Q: What does r²SCAN give for FeSi₁₆C₁₅ [Cm]?
A: The magnetic moment is 0.00 Bohr magnetons per atom.

Task: estimate the r2SCAN+rVV10 result for Ga₃RbTe₄ [Cm].
Answer: magnetic moment 0.00 Bohr magnetons per atom

Q: What does r2SCAN+rVV10 give for Mo₂HgCaO₈ [I4̄]?
A: The magnetic moment is 0.00 Bohr magnetons per atom.

Q: What does r²SCAN give for MnFe3Si2 [P-3m1]?
A: The magnetic moment is 0.51 Bohr magnetons per atom.

Q: What does r²SCAN give for NbTi₃C₂N₂ [R3̄m]?
A: The magnetic moment is 0.00 Bohr magnetons per atom.

Q: What does r²SCAN give for Na4PbMgIn2Se2S6 [P2/m]?
A: The magnetic moment is 0.00 Bohr magnetons per atom.

Task: estimate the r²SCAN result for SnSr₄NaSe₂S₂ [P4̄2m].
Answer: magnetic moment 0.00 Bohr magnetons per atom

Task: estimate the r²SCAN result for Au₂Cu [I4/mmm].
Answer: magnetic moment 0.00 Bohr magnetons per atom

Q: What does GGA-PBEsol give for Be₄Cu₉Mg₈ [P1]?
A: The magnetic moment is 0.00 Bohr magnetons per atom.

Task: estimate the r²SCAN result for Cs2B6H6 [Fm-3m].
Answer: magnetic moment 0.00 Bohr magnetons per atom

Q: What does r2SCAN+rVV10 give for Ta₁₆CsSi₄Te₁₆ [P422]?
A: The magnetic moment is 0.00 Bohr magnetons per atom.

Task: estimate the r²SCAN result for Ta₁₂Au₂N₁₁ [R3̄m].
Answer: magnetic moment 0.00 Bohr magnetons per atom

Q: What does r²SCAN give for Pt₇YK [R3̄m]?
A: The magnetic moment is 0.00 Bohr magnetons per atom.

Task: estimate the r²SCAN result for TaNb₂C₂HS [P3̄m1].
Answer: magnetic moment 0.00 Bohr magnetons per atom

Task: estimate the r²SCAN result for CrTlGeSeS₃ [R3̄].
Answer: magnetic moment 0.00 Bohr magnetons per atom

Q: What does r²SCAN give for PtRaSi [P2₁3]?
A: The magnetic moment is 0.00 Bohr magnetons per atom.